{"formula": "amorphous SiO2 with 4.1 OH per nm²", "case": "reaction O-H* + MoO2Cl2 → O-MoO2Cl* + HCl at a full inhibitor layer of 1,2,4-triazole (bound by triazole + OH* → C2H2N3* + H2O; 3.4 per nm²), less one molecule per cell,, 1.45 nm² cell, gas at 10 Pa", "xc": "transition-state theory on ωB97M-V//r²SCAN+rVV10", "remark": "not checked against measurements; one patch of a glass that a learned potential made; the slab has a lower form; with estimated vibrations", "Arrhenius activation energy referenced to the adsorbed state at 400 °C [eV]": 1.02, "base-10 logarithm of the unimolecular rate constant from the adsorbed state in s⁻¹ at 400 °C": 5.6, "log10 of the fraction of impinging molecules that react at 400 °C": -3.5}